Formula & Space group & Case & Functional & Remark & Result \\
\hline
Ca/Mo co-substituted Pca2₁ ZrO$_{2}$ (Ca on 3.12% of cation sites, Mo on 3.12% of cation sites) & - & stress-free, single Zr$_{30}$CaMoO$_{64}$ special quasirandom structure, collective polarization reversal through the nonpolar tetragonal intermediate & GGA-PBEsol & not checked against measurements & ΔE$_{sw}$ (switching barrier) 29.2 meV per formula unit; energy offset of the reversed-polarization state from the starting state, without dopant migration -3.7 meV per formula unit; c-axis spontaneous polarization, half the polarization change on switching 53.4 μC/cm2 \\
amorphous InGaZnO4 of low density (4.75 g/cm³) & - & O atom (of those within 4 Å) whose 1s level changes most at an O vacancy holding one H (charge +1) & HSE06 on r²SCAN geometries & such values missed their lab check; a learned potential made the glass; some sites include a lasting rearrangement of the glass & mean magnitude of the ¹⁷O quadrupolar coupling constant C_Q over the 3 sites coordinated by 2 In and 1 Zn 5.95 MHz; size of the quadrupole coupling C_Q of ¹⁷O (mean over the 4 sites where it's bonded to 1 In, 1 Ga and 1 Zn) 4.80 MHz; mean magnitude of the ¹⁷O quadrupolar coupling constant C_Q over the 3 sites coordinated by 1 In and 3 Zn 2.42 MHz \\
alpha-Al$_{2}$O$_{3}$ & R$\bar{3}$c & interstitial Ir atom (Ir$_{i}$), total spin moment of 0 μB in the +3 charge state and 1 μB in the +2 charge state, with a metastable structure in the +2 charge state & HSE & the same atoms are lower as another defect; such energies were too low in their lab check & vertical emission energy for radiative electron capture at charge state +3 1.65 eV; vertical absorption energy for exciting an electron from the defect at charge +2 to the conduction band 5.39 eV; E$_{em}$ for hole capture at q = +2 (vertical, if radiative) 2.72 eV; Franck-Condon photoionization energy for hole release from charge +3 6.47 eV \\
Te-doped 3C-SiC (F-43m) with 6.25% of the Si sites substituted (3.0×10²¹ cm⁻³) & - & periodic neutral impurities, r2SCAN lattice of the undoped host, spin-orbit coupling neglected & HSE06 on r²SCAN geometries & this method missed its lab check & optical effective mass m*$_{opt}$ from rigidly filling the undoped host's conduction band with as many electrons 0.452 m0; rigid-band unscreened plasma energy of the pristine host at equal electron density 4.29 eV \\
4H-SiC & P6$_{3}$mc & O-O pair (O$_{i}$–O$_{C}$), 4H polytype, charge +1, spin 1/2, on the hexagonal site of C, about Cs symmetry, nucleus: Si with 4 C at 1.87 to 1.89 Å, 2.98 Å from the atom with the most spin & HSE & this charge is never the stable one; the isotropic part lacks core polarization & ²⁹Si HFC A$_{xx}$ (principal value of smallest magnitude) -26.4 MHz; middle principal silicon-29 HFC value by magnitude -27.9 MHz; largest-magnitude principal value of the ²⁹Si hyperfine tensor -36.1 MHz \\
layered hexagonal AlN alloyed with Ca and Zr (16.7% and 16.7% of the cation sublattice, respectively), flat layers imposed & - & cell and ions relaxed to zero stress, single Al$_{32}$Ca$_{8}$Zr$_{8}$N$_{48}$ SQS cell & r²SCAN+rVV10 & - & effective coordination of Al atoms 4.2; average bond length l$_{av}$ of Al 1.972 Å; effective coordination of Ca atoms 4.8; average bond length l$_{av}$ of Ca 2.266 Å; effective coordination of Zr atoms 4.6; average bond length l$_{av}$ of Zr 2.114 Å \\
wz-AlN:Zn,Zr with 8.33% Zn and 8.33% Zr as percentages of all cation sites & - & (0001) growth plane, 0% biaxial strain, disorder represented by a single quasi-random Al$_{40}$Zn$_{4}$Zr$_{4}$N$_{48}$ supercell & HSE06 on r²SCAN+rVV10 geometries & this method missed its lab check & calculated electronic band gap (counting any defect levels) 3.5 eV \\
β-Si$_{3}$N$_{4}$ & P6$_{3}$/m & Re substitutional on Si (Re$_{Si}$), net magnetization 2 μB (q = -5), 1 μB (q = -6) & DD-r²SCAN & an unsure charge correction; such values missed their lab check & 0 K emission peak width (FWHM) for capture of a VBM hole by the -6 charge state 0.50 eV \\
a (110) superlattice of rutile TiO2 and SnO2 & - & 3 and 1 cation planes in turn, stress-free, space group P1, the ideal rutile cell's axes a ≤ b, single domain at 0 K and fixed strain & r²SCAN+rVV10 with PBEsol's Born charges and ε∞ & this method missed its lab check; the rutile cell can't hold a distortion that may lower it; the cell is polar, so this may be a frozen ferroelectric's response; undoped rutile TiO2 comes out much too soft & mean static relative permittivity 218; static dielectric constant perpendicular to the layers 43.8; static k-value in the a direction 45.3; static κ along the b axis 43.8; static relative permittivity along the c axis 570 \\
aqueous [Co(NH$_{3}$)$_{2}$(H$_{2}$O)$_{4}$]³⁺ ion & - & octahedral coordination, spin singlet & ωB97M-V/SMD//B3LYP-D4 with no outer waters & - & Wiberg bond index (WBI) for Co–N(ammonia) 0.52; smallest WBI between Co and a coordinated water molecule 0.28; max. WBI(Co–OH2) 0.34 \\
reaction Me-amd* → CH3CNCH3* + CH3N* on Si-terminated IrSi(011) (axes b < a < c) & - & Me-amd: N,N'-dimethylacetamidinate & optB88-vdW//rev-vdW-DF2 & the same calculation in rev-vdW-DF2 missed its lab check & E$_{a}$ from the adsorbed reactant 1.08 eV \\
OH-terminated amorphous Ta$_{2}$O$_{5}$ (4.7 OH nm⁻²) & - & reaction O-[C3H9Si]* + Ru(EtCp)2 → O-Ru(EtCp)* + [C3H9Si]EtCp (Ru(EtCp)2 = bis(ethylcyclopentadienyl)ruthenium) at a full inhibitor layer of (dimethylamino)trimethylsilane (bound by SiMe3(NMe2) + H* → SiC3H9* + C2H7N; 3.9 per nm²), 1.27 nm² periodic slab, gas held at 10 Pa & transition-state theory on HSE06-D3(BJ)//r²SCAN+rVV10 & not checked against measurements; from a constrained structure, not a true saddle; one patch of a glass that a learned potential made; the slab has a lower form; with estimated vibrations & decadic logarithm of the reaction probability per incident molecule at 250 °C -63.5 \\
an O vacancy in amorphous In-Ga-Zn oxide (In:Ga:Zn = 2:3:1) & - & Fermi level at the conduction band minimum, against ½O2 & r²SCAN & a learned potential made the glass; not checked against measurements; some of its traps are shallow in r2SCAN, and may ionise in a larger cell & formation energy spread (1σ) over sites at charge 0 0.45 eV \\
BOC(CH$_{3}$)(CHC(CH$_{3}$)(O))_ad → acac_ad + B_ad on ruthenium (10$\bar{1}$1) & - & acac: acetylacetonate & harmonic transition-state theory on optB88-vdW//rev-vdW-DF2 & the same calculation in rev-vdW-DF2 missed its lab check on barriers; the barrier may be too low, as DFT didn't follow the whole path & 200 °C forward rate constant, log10(k/s⁻¹) 1.2; 300 °C forward rate constant, log10(k/s⁻¹) 3.2; 400 °C forward rate constant, log10(k/s⁻¹) 4.6; log10 of the backward rate constant in site⁻¹ s⁻¹ at 300 °C and unit coverages 3.2 \\
splitting of Si(OSiH$_{3}$)$_{2}$(CH$_{3}$)–OSiH$_{3}$ (a cluster mimicking low-k organosilica) at the Si–O bond by HF under aqueous conditions & - & 1 M etchant, 3 more waters treated explicitly, associative channel & ωB97M-V/C-PCM//B3LYP-D4 & this method missed its lab check; in ωB97M-V/SMD it lies below a neighboring minimum, so is no barrier from that side & Gibbs free energy of TS2 (Si–O bond cleavage with H transfer) relative to the separated reactants at 25 °C 70.0 kJ/mol \\
bare Mo(110) versus methylated amorphous SiO$_{2}$ (a model of SiOCH), with 2.8 Si-CH$_{3}$ and 1.4 OH per nm² & - & initial uptake of bis(ethylcyclopentadienyl)ruthenium after the inhibitor bis(dimethylamino)dimethylsilane (100 Pa; a layer with a one-molecule gap in each cell wherever it stays, which leaves SiOCH with none), precursor pressure at the surface 10 Pa & transition-state theory on rev-vdW-DF2//r²SCAN+rVV10 (no better than guessing on published processes) & this method missed its lab check on sticking probabilities; first steps on ideal surfaces, not a film's selectivity; one patch of a glass that a learned potential made; the limits are for a further step that takes 1 s or no time; the slab may have a lower form; this approach missed its lab check on selectivity; uptake on Mo(110) may be too high; uptake on SiOCH may be too high & lower bound on log10 of the ratio of uptake rates, Mo(110) to SiOCH, at 150 °C 19.1; orders of magnitude by which uptake on Mo(110) is faster than on SiOCH at 150 °C, upper limit 22.0 \\
δ-ZnCl$_{2}$ (100) slab & - & reaction Zn(C2H5)2* → Zn vacancy + Zn(C2H5)2(g) at a top Zn atom (originally bonded to 4 Cl), 1.82 nm² supercell & r²SCAN+rVV10 & not checked against measurements; a state may be metastable & energy required for desorption of the etch product 1.49 eV \\
SiI2OCH3 adsorbed on Si-terminated HfSi(210) (axes b < c < a) & - & - & optB88-vdW//rev-vdW-DF2 & the same calculation in rev-vdW-DF2 missed its lab check & ΔE$_{form}$ against gas-phase CH$_{4}$, H$_{2}$O, SiH$_{4}$, HI and H$_{2}$ -3.71 eV \\
S in place of one Si atom 3.0 Å below the Si-terminated NiSi2(111) surface & - & - & RPBE on rescaled rev-vdW-DF2 geometries & the same calculation in rev-vdW-DF2 missed its lab check on pure metals & S_Si defect formation energy with chemical potentials from gas-phase H$_{2}$S minus H$_{2}$ for S and the elemental solid for Si 1.70 eV; seg. energy (ref. like site at depth 4.6 Å, negative favors this site) 0.06 eV \\
Cu in place of one Al atom 4.7 Å below the Al-terminated θ-CuAl2(001) surface & - & - & rev-vdW-DF2 & this method missed its lab check on pure metals & Cu_Al defect formation energy with chemical potentials from solid Cu and solid Al 0.30 eV \\
an O vacancy near the interface of amorphous Al2O3 on amorphous InGaZn4O7 & - & 0.7 Å into the amorphous Al2O3 from interface 1, at a site bonded to 2 Al + 1 Zn & TASK & one site in one model; includes a wider rearrangement of the stack; not converged with the cell's size; a lower structure may be missing; the same calculation in HSE06 missed its lab check & U_eff (q = +1) -1.28 eV \\
wurtzite-structure ZnO with 4.17% cation-site occupancy by indium and 2.08% charge-compensating metal-site vacancies & - & cell and ions relaxed to zero stress, single Zn$_{45}$In$_{2}$O$_{48}$ SQS cell & GGA-PBEsol & not checked against measurements; the gap is narrow, which makes responses unsure & static dielectric constant perpendicular to c at fixed strain 10.40; static k value along c at fixed strain 12.07 \\
vitreous SiO$_{2}$ & - & one Ar atom, most stable site in a single supercell, center 3.05 Å from the nearest unperturbed host atom, shortest guest–host distance d(Ar–O) = 3.10 Å & PBE0-D3(BJ) on r²SCAN+rVV10 geometries & not checked against measurements; a learned potential made the glass & solution energy (relative to the free gas, negative if bound) -0.16 eV \\
Sb-doped 3C-SiC (F-43m) with 3.7% of the C sites substituted (1.8×10²¹ cm⁻³) & - & periodic neutral impurities, r2SCAN lattice of the undoped host, spin-orbit coupling neglected & HSE06 on r²SCAN geometries & not checked against measurements & ΔE$_{CBM}$ (doped minus undoped, host cores aligned) -0.243 eV; Bloch spectral weight of the CB edge 94 %; percentage contribution of antimony to the conduction band minimum (CBM) 5.6 % \\